We ran vdW-DF on Sr₂Co₆AlGa₃ in P6̄m2 (remark: doubtful: it includes the strain energy of another functional's geometry) and found that its ΔE_mix vs. P6/mmm SrCo₃Ga₂ and P6/mmm SrCo₃Al₂ is -0.224 meV per atom. We ran GGA-PBEsol on SrCo3AlGa in P63/mmc and found that its ΔE_mix vs. P6/mmm SrCo₃Ga₂ and P6/mmm SrCo₃Al₂ is 1.606 meV per atom, its isotropic Poisson ratio (VRH) is 0.274, its polycrystalline longitudinal sound velocity is 5.439 km/s, its S-wave velocity of the polycrystalline material is 3.033 km/s and its elastic-constant Debye temperature T_D is 406.1 K.